Computed values

Q: What does DFT-PBEsol give for rhombohedral LaFeO3 (+2% uniaxial strain along [11-20], other dimensions held) (remark: doubtful)?
A: The uniaxial stress, positive in tension is 4.771 GPa.

Task: estimate the DFT-PBEsol result for the Fe-Ir compound FeIr3 [Pm-3m, no. 221] (-0.8% uniaxial strain along [001]).
Answer: uniaxial stress, positive in tension -3.051 GPa

Task: estimate the DFT-PBEsol result for the copper zinc oxide CuZnO2 [P3m1, no. 156] (+1% uniaxial strain along [1-100]) (remark: doubtful).
Answer: uniaxial stress, positive in tension 1.000 GPa

Task: estimate the HISS result for L12 FePd3 [Pm-3m, no. 221] (-2.4% uniaxial strain along [110], other dimensions held).
Answer: uniaxial stress, positive in tension -7.585 GPa

Q: What does rev-vdW-DF2 give for Bi2SbTe3 [P-3m1, no. 164] (-4.5% uniaxial strain along [0001], other dimensions held)?
A: The uniaxial stress, positive in tension is -2.524 GPa.

Q: What does DFT-PBEsol give for the Nb-In-Ga compound Nb6InGa [Pm-3, no. 200] (+1.2% uniaxial strain along [111])?
A: The uniaxial stress, positive in tension is 0.908 GPa.

Q: What does EAM (force field) give for the Mo-Co-Ni compound Mo3Co4Ni5 [P4/mmm, no. 123] (-1.5% uniaxial strain along [110]) (remark: doubtful)?
A: The uniaxial stress, positive in tension is -0.274 GPa.

Q: What does r2SCAN+D3(BJ) give for the hafnium telluride HfTe5 [Cmcm, no. 63] (+3% uniaxial strain along [001], other dimensions held)?
A: The uniaxial stress, positive in tension is 1.895 GPa.

Q: What does DFT (LDA) give for the manganese boride MnB2 [P6/mmm, no. 191] (+2.4% uniaxial strain along [0001], other dimensions held)?
A: The uniaxial stress, positive in tension is 8.222 GPa.

Task: estimate the DFT (r2SCAN) result for the lutetium scandium antimonide Lu3ScSb4 [Pm-3m, no. 221] (-1.5% uniaxial strain along [111]).
Answer: uniaxial stress, positive in tension -0.758 GPa

Task: estimate the rVV10 result for C10H18Br2N4S2Sn [P-1, no. 2] (+1.2% uniaxial strain along [010]).
Answer: uniaxial stress, positive in tension 0.335 GPa

Task: estimate the DFT (r2SCAN) result for the lead tin oxide PbSnO3 [R-3, no. 148] (+4.5% uniaxial strain along [1-100]).
Answer: uniaxial stress, positive in tension 5.127 GPa

Task: estimate the hybrid DFT (HSE06) result for the W-Au compound W3Au [Pm-3n, no. 223] (-1.6% uniaxial strain along [111]).
Answer: uniaxial stress, positive in tension 1.114 GPa

Task: estimate the DFT (r2SCAN) result for the calcium rhodium germanide CaRh3Ge2 [P6/mmm, no. 191] (-3% uniaxial strain along [0001]).
Answer: uniaxial stress, positive in tension -7.225 GPa

Task: estimate the DFT (r2SCAN) result for GaIn3N2Sb2 [Pm, no. 6] (+2.4% uniaxial strain along [001]).
Answer: uniaxial stress, positive in tension 0.801 GPa

Q: What does DFT (r2SCAN) give for the bismuth tungsten oxide Bi2WO6 [C2/m, no. 12] (-4.5% uniaxial strain along [010], other dimensions held)?
A: The uniaxial stress, positive in tension is -17.08 GPa.